Computed values

| Formula | Symmetry | System | Theory | Remark | Result |
|---|---|---|---|---|---|
| β-Si3N4(0001) with 6.0 NH2 and 6.0 NH per nm² | - | Si atom (in Cl4Si2; bonded to Cl and Si, and to 2 N of the surface) of the adsorbed product of the step N-H* + N-Si(SiCl3)Cl2* → (N)2Si(SiCl3)Cl* + HCl (earlier: Si2Cl6 binds at N-H and loses Cl as HCl; SiCl3 = trichlorosilyl), coverage 0.67 per nm² | r2SCAN ΔSCF on r2SCAN+rVV10 geometries | its lab check passed, but had no case like this; the product may have lower forms | Si 2p3/2 core-level binding energy (CLBE, from the surface's pre-adsorption vacuum level, aligned to one measured peak) 104.98 eV; ΔBE(Si 2p3/2) vs. the substrate peak 0.31 eV; initial-state part of BE(Si 2p3/2) − BE(substrate Si 2p3/2) 0.48 eV; ΔBE_final(Si 2p3/2) vs. substrate peak -0.17 eV |
| amorphous InGaZnO$_4$ (a-InGaZnO$_4$) | - | O atom (bonded to 2 In, 1 Ga and 1 Zn; 3.64 Å from the defect) at interstitial H (charge -1; as a hydroxyl; nearest metals Zn at 2.5 Å, Zn at 2.6 Å, In at 2.6 Å, In at 2.8 Å and Ga at 2.9 Å) | r2SCAN | not checked against measurements; a learned potential made the glass; metals trap two of the electrons, and in HSE06 such forms are almost never as stable as charge +1; includes a lasting rearrangement of the glass; without the cell's charged background, about 0.2 eV higher per unit of positive charge; with the core hole its sign may differ | ΔE$_B$(O 1s, initial state) with respect to the pristine-film O average -0.09 eV; initial-state O 1s core-level binding energy shift relative to the same atom in the defect-free structure -0.16 eV |
| Mo6 cluster on freestanding monolayer MoS$_2$ with one in 16 top S atoms missing | - | unreacted with the surface | HSE06+D3(BJ)//r2SCAN+rVV10 | the same calculation in r2SCAN+rVV10 missed its lab check; the program warned about an electronic state; the flat form isn't level | energy of the heaped or upright form less the flat-lying form -0.12 eV |
| ZrO$_2$($\bar{1}$11) (monoclinic, hydroxylated, bridging OH at 4.5 nm⁻²) | - | surface Zr atom (bonded to 6 O, and to N of the adsorbate; 1.3 Å below the adsorbate-free surface's top heavy atom) beside intact adsorbed SiMe2(NMe2)2, surface concentration Γ = 0.75 nm⁻² | r2SCAN on r2SCAN+rVV10 geometries | a bond of the surface opens | Zr Bader charge (ground state) 2.65 e; Zr Bader charge (core-hole state, incl. hole charge) 2.68 e |
| bimolecular gas-phase insertion step SiF$_2$ + Zn(CH$_3$)$_2$ → Zn(SiF$_2$CH$_3$)(CH$_3$) | - | - | ωB97M-V//ωB97X-D3(BJ) | - | 298 K reaction enthalpy -155.8 kJ mol⁻¹; Δ$_r$G(100 °C, 1 bar) -100.5 kJ mol⁻¹; Δ$_r$G(200 °C, 1 bar) -85.3 kJ mol⁻¹; Δ$_r$G(300 °C, 1 bar) -70.3 kJ mol⁻¹; Δ$_r$G(400 °C, 1 bar) -55.4 kJ mol⁻¹ |
| gas-phase abstraction Ru(acac)2(CO)2 + H → Ru(CH3C(O)CHC(CH2)O)(acac)(CO)2 + H2 | - | acac: acetylacetonate | ωB97M-V//ωB97X-D3(BJ) | - | Eckart transmission coefficient for the highest-energy transition state at 100 °C 4.7; Eckart transmission coefficient for the highest-energy transition state at 200 °C 2.5; Eckart transmission coefficient for the highest-energy transition state at 300 °C 1.9; Eckart transmission coefficient for the highest-energy transition state at 400 °C 1.6 |
| amorphous indium gallium zinc oxide with an atomic ratio of In:Ga:Zn = 2:1:3 | - | O atom (neighbours Ga at 1.88 Å (which has 4 O), Zn at 1.98 Å (4 O), Zn at 2.12 Å (3 O), In at 2.29 Å (6 O); 2.55 Å from the defect) at an O vacancy holding two H (charge 0; as two H on metals; the missing O was bonded to 1 In, 1 Ga and 2 Zn; nearest metals Ga at 1.9 Å, Zn at 2.1 Å, Zn at 2.1 Å, In at 2.4 Å and Zn at 3.3 Å) | LAK on r2SCAN geometries | such values missed their lab check; a learned potential made the glass | oxygen-17 quadrupolar coupling C_Q 3.36 MHz; EFG asymmetry parameter η 0.86 |
| the gas-phase dissociation AlClBr → AlBr + Cl | - | - | PBE0-D3(BJ)//ωB97X-D3(BJ) | not checked against measurements | ΔE$_{diss}$(0 K) 3.13 eV |
| wurtzite ZnO | - | fluorine at an interstitial site, q = -1 | r2SCAN | - | d(F–Zn) for the 3 closest Zn atoms 2.03 Å; spring constant along the F–Zn axis for each of the 3 nearest Zn atoms 4.6 eV/Å²; d(F–O) for the 3 closest O atoms 2.38 Å; spring constant along the F–O axis for each of the 3 nearest O atoms 5.4 eV/Å²; d(F–Zn) for the 4th–6th nearest Zn atoms 2.49 Å; radial spring constant between fluorine and the 4th to 6th closest zinc atoms -0.2 eV/Å² |
| cubic InPtLi$_2$ | #216 | relaxed using the r2SCAN functional | r2SCAN + SOC + Boltzmann transport with a constant mean free path | not checked against measurements | transverse orbital magnetoresistance Δρ/ρ at Bλ = 100 T nm (averaged over three axes) 0.30 %; transverse orbital magnetoresistance Δρ/ρ at Bλ = 1000 T nm (averaged over three axes) 16 %; three-axis-averaged longitudinal orbital magnetoresistance at Bλ = 100 T·nm 0.14 %; three-axis-averaged longitudinal orbital magnetoresistance at Bλ = 1000 T·nm 6.5 % |
| gas-phase dissociative ionization e⁻ + IrCp(N2) → Ir(N2)⁺ + Cp + 2 e⁻ | - | - | ωB97M-V//ωB97X-D3(BJ) | not checked against measurements; far from the other functionals | thermochemical threshold at 0 K 11.49 eV |
| polar o-phase of HfO$_2$ (Pca2₁) | - | (011) film, -2% biaxial strain, lowest-barrier unconstrained switching path found, 32 f.u. | r2SCAN+rVV10 | - | volume per cation site (TS) 32.49 Å^3; calculated electronic band gap (at the transition state) 5.01 eV |
| Mo | Im-3m | step along [-111] on the (211) surface, unreconstructed, one layer high, from the vicinal (734) surface with terraces 15.5 Å wide | r2SCAN+rVV10 on rescaled PBEsol geometries | such dipoles came out smaller than the few measured ones | step dipole moment per repeat unit (positive when it reduces the work function) -0.039 D |
| phosphosilicate glass (P/Si molar ratio 0.125, simulated as Si$_{32}$P$_4$O$_{74}$) | - | reaction P-O + HF → P-F + H-O of one molecule with one P-O bond, for one 1.58 Å P–O bond chosen for a low-energy transition state, attacked P bonded to 4 O, leaving O bonded to 1 P and 1 Si with a bond angle of 137° | r2SCAN on r2SCAN+rVV10 geometries | barely checked against measurements; the glass is a bond-switching model; other bonds change too; probably about 0.2 eV too low, to judge by coupled cluster on molecules; the highest of 2 saddles; the H passes by way of another atom; a higher saddle may lie on the way | barrier height ΔE‡ relative to the infinitely separated molecule and glass 0.71 eV; activation energy relative to the molecule's lowest-energy state next to the bond 1.36 eV |
| SnS-type GeS monolayer | - | initially polar structure relaxed at +2% armchair strain and fixed zigzag cell length | r2SCAN | not checked against measurements | valence-band maximum (VBM) vs. vacuum above the slab -5.396 eV; CB edge position vs. top vacuum level -3.300 eV |
| Rh | Fm-3m | S migration by the interstitial mechanism, under 1 bar of S2, as if the solution stayed dilute and no compound formed | r2SCAN+rVV10 + harmonic transition-state theory on rescaled r2SCAN geometries and vibrations | not checked against measurements; the small cell strains the saddle, raising its energy | log₁₀[Φ/(atoms m⁻¹ s⁻¹)] at 100 °C -25.3; log₁₀[Φ/(atoms m⁻¹ s⁻¹)] at 400 °C -6.3; log₁₀[Φ/(atoms m⁻¹ s⁻¹)] at 800 °C 2.5 |
| Mo (single atom) / free-standing 1L h-BN with tetravacancy (1 N + 3 adjacent atoms missing) | - | at the site where it adsorbs | r2SCAN+rVV10 | - | electrons lost by Mo according to Bader charge analysis 1.82 e; Hirshfeld spin moment of Mo 2.09 Bohr magnetons; total spin moment of the cell 2 Bohr magnetons; shortest Mo-N distance 2.03 Å; shortest Mo-B distance 2.51 Å |
| amorphous indium gallium zinc oxide with an atomic ratio of In:Ga:Zn = 4:2:3 | - | Ga atom (neighbours O at 1.82, 1.83, 1.91 and 1.99 Å; nearest metal Zn at 2.89 Å; 2.32 Å from the defect) at an O vacancy (charge +2; the missing O was bonded to 2 In, 1 Ga and 1 Zn; nearest metals In at 2.0 Å, Zn at 2.3 Å, Ga at 2.3 Å, In at 2.7 Å and In at 3.4 Å) | HSE06 on r2SCAN geometries | such values missed their lab check; a learned potential made the glass; the structure isn't a minimum in HSE06 | NQCC C_Q for Ga-71 -28.2 MHz; EFG asymmetry parameter η 0.57 |
| wurtzite Al0.83Sc0.17N with Gd on 4.17% of the cation sites | - | stress-free, one quasi-random Al38Sc8Gd2N48 cell, uniform polarization reversal through the layered hexagonal structure | r2SCAN+rVV10 | 4f levels left out | volume per cation site (TS) 21.32 Å^3; c/a ratio at the transition state 1.266; calculated electronic band gap (at the transition state) 2.44 eV |
| gaseous SiMe3(OMe) | - | name: methoxytrimethylsilane | binary-encounter-Bethe (BEB) theory on Hartree-Fock orbitals with an ωB97M-V threshold | not checked against measurements | total electron-impact ionization cross section at 70 eV 15.8 Å²; total electron-impact ionization cross section at 100 eV 15.5 Å²; total electron-impact ionization cross section at 200 eV 12.3 Å²; total electron-impact ionization cross section at 500 eV 7.25 Å²; total electron-impact ionization cross section at 1000 eV 4.39 Å² |
| charge-compensated Sr-doped tetragonal ZrO$_2$ (P42/nmc) with Sr on 3.12% of cation sites and vacancies on 1.56% of O sites | - | ε$_{xx}$ = ε$_{yy}$ = 0% referred to the polar phase's (001) plane, this phase's own lowest-energy orientation, one SQS realization, Zr$_{31}$SrO$_{63}$ | r2SCAN+rVV10 | - | mean Sr charge state from Bader partitioning, positive for electron loss 1.59 e; mean Zr charge state from Bader partitioning, positive for electron loss 2.69 e; mean O charge state from Bader partitioning, positive for electron loss -1.35 e |
| gas-phase CF$_3$⁺ formation via e⁻ + In(CF$_3$)$_3$ → In(CF$_3$)$_2$ + CF$_3$⁺ + 2e⁻ | - | - | r2SCAN-D4//ωB97X-D3(BJ) | not checked against measurements | thermochemical threshold at 0 K 11.29 eV |
| penetration of atomic carbon into the silicon-terminated (111) surface of CoSi$_2$ | - | 2.0 C atoms per nm², from the lowest-energy adsorption site to the lowest-energy subsurface site at depth ≤ 2.58 Å | BEEF-vdW + harmonic transition-state theory on rescaled rev-vdW-DF2 geometries and vibrations | not checked against measurements; the thin clean slab is slightly more stable with its upper planes slid | decimal logarithm of the rate constant k in reciprocal seconds at 200 °C 12.2; decimal logarithm of the rate constant k in reciprocal seconds at 300 °C 12.3; decimal logarithm of the rate constant k in reciprocal seconds at 400 °C 12.5 |
| gas-phase dissociative electron attachment e⁻ + Ge(vinyl)4 → Ge(vinyl)3⁻ + C2H3 | - | - | ωB97M-V//ωB97X-D3(BJ) | not checked against measurements | thermochemical threshold at 0 K 2.00 eV |
| gaseous GeMe3(acac) | - | name: (acetylacetonato)trimethylgermane | PBE0-D3(BJ)//ωB97X-D3(BJ) | not checked against measurements; the ion is at best metastable | electron affinity (adiabatic) 0.09 eV; anion VDE 0.63 eV |
| cubic AlNi | #221 | (2 -1 1) surface, unreconstructed, vicinal to Al-ended (100), second lowest-energy edge termination in PBEsol at midway chemical potentials, whose least coordinated atom is Ni with 8 neighbours, with 1 fewer Al atom per period than the crystal and its terraces would have | PBEsol | not checked against measurements | surface energy γ (chemical potentials midway between the pure elements' limits) 2.19 J/m^2 |
| β-Ga$_2$O$_3$ | #12 | sulfur dopant on an oxygen site, neutral defect on the three-coordinate oxygen site bonded to two octahedral gallium atoms | PBEsol | - | smallest eigenvalue of the on-site force-constant matrix of S 9.9 eV/Å²; on-site IFC of S (intermediate axis) 12.7 eV/Å²; S self-force constant along the stiffest principal axis 21.7 eV/Å² |
| rhombohedral Ir$_3$Y | #166 | relaxed using the r2SCAN functional | HSE06 + Boltzmann transport with a constant relaxation time | the same calculation in r2SCAN missed its lab check on Hall coefficients for a constant mean free path | ordinary Hall coefficient for B ∥ a and ω$_{cτ}$ ≪ 1 at 295 K (R$_H$ < 0 for electrons) 3.80 ×10⁻¹⁰ m³/C; low-field ordinary Hall coefficient R$_H$ at 295 K for B ∥ c 2.04 ×10⁻¹⁰ m³/C; ordinary R$_H$ at 295 K (low-field limit, directional average, negative if electron-like) 3.21 ×10⁻¹⁰ m³/C |
| amorphous indium gallium zinc oxide with an atomic ratio of In:Ga:Zn = 1:1:2 | - | Zn atom (bonded to 5 O at 1.93 to 2.49 Å), pristine structure from quench run 5 | LAK on r2SCAN geometries | such values missed their lab check; a learned potential made the glass | ⁶⁷Zn NMR quadrupolar coupling parameter C_Q 20.0 MHz |
| reaction of adsorbed NH with adsorbed O to give adsorbed OH and adsorbed N on the Si-terminated (10$\bar{1}$2) surface of NbSi$_2$ | - | - | optB88-vdW//rev-vdW-DF2 | the same calculation in rev-vdW-DF2 missed its lab check; the surface itself rearranges | ΔE‡ from the separately adsorbed reactants 1.20 eV |
| α-cristobalite SiO$_2$(101) with OSiMe3 and OH coverages of 2.4 and 2.4 nm⁻² | - | F atom (bonded to Hf; one of 4 alike) of intact adsorbed HfF4, surface concentration Γ = 0.61 nm⁻² | PBEsol ΔSCF on r2SCAN+rVV10 geometries | its lab check passed, but had no case like this; one of several forms of this termination | F 1s core-level binding energy (CLBE, from the surface's pre-adsorption vacuum level, aligned to one measured peak) 690.16 eV |
| gaseous ZnH⁺ | - | singlet, cation of: zinc monohydride | ωB97X-D3(BJ) | - | r(Zn-H) 1.526 Å |